Computed values

At the DFT (PBE) level, zinc blende aluminum nitride shows a unit-cell parameter a of 4.403 Å, a D_calc of 3.190 g cm⁻³, a mean nearest-neighbor separation of 1.906 Å, a min. Al–1NN distance of 1.906 Å and a maximum first-shell Al–neighbour separation r_max of 1.906 Å. As measured, it has a = 4.38 Å (zincblende, metastable polytype). As measured, AlN (wurtzite, P63mc) has a density of 3.3 g/cm³ (298 K). According to DFT (r2SCAN), orthorhombic Ba₂Co₃AgO₆ (Fmmm, orthorhombic) has a net magnetic moment μ of 0.00 μB/atom. According to HSE06+D4, rhombohedral Mg₆ZnO₇ (R3̄m, rhombohedral) (+1% [112̄0] uniaxial strain) has a calculated smallest valence-to-conduction band gap at the same k-point of 5.341 eV. At the GFN1-xTB (tight binding) level, orthorhombic Cu₃Cl₂Br (Immm, orthorhombic) shows an atomic volume of 17.7 Å³/atom. According to DFT (PBE), tetragonal CoGa₃ (P4₂/mnm, tetragonal) (-2% [100] uniaxial strain) has a cell length c of 6.539 Å, a D_calc of 7.034 g cm⁻³, a mean nearest-neighbor separation of 2.366 Å, a min. Ga–1NN distance of 2.345 Å, a maximum first-shell Ga–neighbour separation r_max of 2.908 Å and an average Poisson strain of 0.593 %. Experiment gives unstrained CoGa3 (CoGa3 type, tP16, P42/mnm) a = 6.26, c = 6.48 Å. According to DFT (r2SCAN), orthorhombic Li₂PdS₂ (Immm, orthorhombic) (remark: without LO-TO splitting) has a highest phonon wavenumber at q = 0 (without LO–TO splitting) of 466 cm^-1. According to PET-OMAD-S (machine-learned potential), cubic Nb₆AlP (Pm3̄, cubic) has a ΔE_f of -0.33 eV/atom. According to DFT (PBEsol), tetragonal K₂TaNbO₆ (P4/mmm, tetragonal) (-1% (001) biaxial strain) has a calculated smallest valence-to-conduction band gap at the same k-point of 1.979 eV.